Computed values

ωB97M-V//r2SCAN+rVV10 gives the reaction O-H* + Si(nPr)(OMe)3 → O-Si(nPr)(OMe)2* + MeOH (Si(nPr)(OMe)3 = trimethoxy(propyl)silane) on amorphous SiO2 with 4.1 OH/nm² (1.45 nm² supercell) (remark: r2SCAN+rVV10 missed its lab check on barriers; one patch of a glass that a learned potential made; the slab has a lower form) a barrier height measured from the adsorbed state of 1.46 eV and a transition-state energy relative to the separated reactants of -0.01 eV.
r2SCAN+rVV10 gives a surface Si atom (bonded to H, Si and Ge, and to C of the adsorbate; 0.1 Å above the adsorbate-free surface's top heavy atom) beside reacted AlMe3 (split into C2H6Al (on Ge) and CH3 (on Si)) on dimerized (100) surface of Si0.5Ge0.5 with (2×1) periodicity and one hydrogen atom adsorbed on each dimer atom (surface coverage 0.82 nm⁻²) (remark: one random arrangement of the alloy; other products may be lower) a bond length d(Si-H) of 1.53 Å, an internuclear distance of the silicon-silicon bond of 2.34 Å, a bond length d(Si-Ge) of 2.38 Å and a Si–C bond length to the adsorbate of 1.87 Å.